Calculated properties

DFT-r2SCAN predicts that a dilute Ti solute in cubic SnCoFe2 (space group F-43m, #216) has an enthalpy of solution of Ti of -1.27 eV, an enthalpy of solution of Ti at saturation of -0.52 eV and a Ti solute misfit volume ΔV of -3.6 Å3.
DFT-r2SCAN predicts that a dilute Ti solute in cubic ordered W0.875Mo0.125 (space group Im-3m, #229) has an enthalpy of solution of Ti of -0.84 eV, an enthalpy of solution of Ti at saturation of -0.03 eV and a Ti solute misfit volume ΔV of -0.6 Å3.
DFT-r2SCAN gives a dilute Ti solute in eta-Hf3N2 (space group R-3m) an enthalpy of solution of Ti of -0.25 eV, an enthalpy of solution of Ti at saturation of 0.29 eV and a Ti solute misfit volume ΔV of -4.0 Å3.
DFT-r2SCAN predicts that a dilute Ti solute in hexagonal GaCo3Zr2 (space group P6_3/mmc, #194) has an enthalpy of solution of Ti of -0.37 eV, an enthalpy of solution of Ti at saturation of 0.46 eV and a Ti solute misfit volume ΔV of -4.6 Å3.
DFT-r2SCAN gives a dilute Ti solute in monoclinic NbHf2C2 (space group C2/c, #15) an enthalpy of solution of Ti of -0.36 eV, an enthalpy of solution of Ti at saturation of -0.03 eV and a Ti solute misfit volume ΔV of -3.4 Å3.
DFT-r2SCAN gives a dilute Ti solute in Co4Ir3 (space group Immm) an enthalpy of solution of Ti of -2.34 eV, an enthalpy of solution of Ti at saturation of 0.93 eV and a Ti solute misfit volume ΔV of 5.6 Å3.